At the GFN1-xTB (tight binding) level, Ga3AlPAs3 (Pmm2) (-1.5% uniaxial strain along [010]) shows a volume of 23 Å³ per atom. According to LDA, K3In2Br5 (I4/mmm) has a volume of 32 Å³ per atom. At the PBEsol level, HfSi (Pnma) (on the lattice of TiSi) shows a density of states within about 0.2 eV of the Fermi level of 0.194 states/eV per atom. At the PBEsol+D3(BJ) level, LaAg4In (Cmmm) shows a computed band gap of 0.0 eV.